Simulation summary

| formula | case | method | remark | result |
|---|---|---|---|---|
| a-Te33.33O66.67 (at.%) | N in an interstitial position, mean value for the sites sampled | HSE06 | this method failed its lab check; a learned potential made the glass | effective correlation energy U for charge state 0 0.07 eV; effective correlation energy U for charge state -1 0.82 eV; effective correlation energy U for charge state -2 -1.59 eV |
| amorphous Al3O3N | C on N's site, mean over sites | HSE06 | this method failed its lab check in oxides; a learned potential made the glass | effective correlation energy U for charge state +1 0.63 eV; effective correlation energy U for charge state 0 0.34 eV |